* Ac2MoO6 in I41/acd: HSE Heyd–Scuseria–Ernzerhof (HSE06) bulk modulus B 91 GPa, shear modulus calculated with the HSE06 hybrid functional 43 GPa, elastic modulus E at the HSE06 level 112 GPa